{"formula": "K2SbB3O8", "sg": "P21/c", "xc": "r²SCAN", "calculated band gap [eV]": 4.60}